First-principles data

InGaZnO₄ (amorphous, quench rate = 3 K/ps), Ga atom (bonded to 4 O; 3.71 Å from the defect) at interstitial H (charge -1; as H on metal; nearest metals Ga at 1.7 Å, Zn at 1.8 Å, Ga at 2.5 Å, In at 2.9 Å and In at 3.2 Å) / r2SCAN meta-GGA (remark: such values missed their lab check; a learned potential made the glass; usually not the lowest form at this charge; the sign means little, as η is near 1) / ⁷¹Ga quadrupole coupling C_Q (eQV_zz/h): 13.2 MHz / EFG asymmetry parameter η: 0.99